## CsCr$_3$Sb$_5$ in Amm2, no. 38
r²SCAN results
formation enthalpy: -0.15 eV/atom

## Ra2SbBr in I41/amd
HSEsol results
formation enthalpy: -1.58 eV/atom

## CsP in P2$_1$2$_1$2$_1$, no. 19
r²SCAN+rVV10 results
atomic volume: 34.0 Å^3/atom

## Bi$_2$AlO$_2$F$_5$ in C2/m, no. 12
HSE results
calculated minimum direct band gap: 4.71 eV
calculated band gap in the presence of spin-orbit coupling: 4.36 eV

## Li$_2$BaTiS$_4$ in I-42m, no. 121
GGA-PBE results
formation enthalpy: -1.56 eV/atom

## NiInO$_3$ in Cmcm, no. 63
r²SCAN+U results
largest local moment: 1.12 μB
volume magnetization μ$_{0M}$: 0.00 T
magnitude of the spin polarization at the Fermi level: 0.0 %
energy by which FM order is favored over the best competing order: -33 meV per magnetic atom

## Co$_9$O$_{10}$ in P-1, no. 2
r²SCAN+U results
crystal density: 6.24 g/cm^3

## TlCoCl3 in P63/mmc
r²SCAN+U results
formation enthalpy: -1.11 eV/atom

## KMnBi in P4/nmm, no. 129
r²SCAN results
elastic bulk modulus: 23 GPa
modulus of elasticity in shear: 15 GPa
modulus of elasticity: 37 GPa

## cubic perovskite lithium barium fluoride
GGA-PBE results
magnetic moment: 0.00 μ_B/atom

## MnFe$_2$B$_3$ in Pnma, no. 62
r²SCAN results
formation enthalpy: -0.33 eV/atom

## Ag$_2$MnCl$_4$ in Fd-3m, no. 227
r²SCAN+U+rVV10 results
formation enthalpy: -1.01 eV/atom

## strontium digermanide in Cmmm, no. 65
r²SCAN results
crystal density: 5.05 g/cm^3
signed distance to the hull of all other phases (positive above): 84 meV atom⁻¹
cohesive energy of the solid: 3.67 eV/atom
D(E$_F$): 0.37 per eV per atom

## BaU$_2$TiN$_5$ in Immm, no. 71
r²SCAN results
crystal density: 9.41 g/cm^3
cohesive energy of the solid: 6.20 eV/atom
D(E$_F$): 0.49 per eV per atom

## RbAg5Se3 in P4/nbm
r²SCAN+rVV10 results
formation enthalpy: -0.38 eV/atom

## La$_2$NiPdO$_6$ in P2$_1$/c, no. 14
r²SCAN results
crystal density: 7.32 g/cm^3
cohesive energy of the solid: 5.72 eV/atom

## Li$_3$Ni$_2$CoO$_6$ in C2/m, no. 12
r²SCAN+U results
calculated E$_g$: 0.00 eV

## manganese tetrafluoride in I-42m, no. 121
r²SCAN+U results
largest local moment: 2.35 μB
volume magnetization μ$_{0M}$: 0.00 T
energy by which FM order is favored over the best competing order: -4 meV per magnetic atom

## RbTlTe in P2$_1$3, no. 198
r²SCAN+rVV10 results
magnetic moment: 0.00 μ_B/atom

## K$_2$FeSe$_2$ in Ibam, no. 72
r²SCAN+rVV10 results
B$_0$: 28 GPa

## GeAs in R3m
r²SCAN+D4 results
crystal density: 5.05 g/cm^3
signed distance to the hull of all other phases (positive above): 130 meV atom⁻¹
D(E$_F$): 0.19 per eV per atom
measured: GeAs (tetragonal high-pressure phase (distorted NaCl), quenched, I4mm): density = 6.1 g/cm³ (X-ray density)

## KMn$_2$Cl$_6$ in P-31m, no. 162
GGA-PBE results
magnetic moment: 1.00 μ_B/atom

## Mg2SiO4 in Fddd
DD-r²SCANH results
calculated E$_g$: 8.15 eV
measured: Mg2SiO4 (forsterite, Pnma): band gap = 7.8 eV

## Ag2Mg2TeO6 in C2/m
r²SCAN results
crystal density: 5.34 g/cm^3
signed distance to the hull of all other phases (positive above): 17 meV atom⁻¹
cohesive energy of the solid: 4.18 eV/atom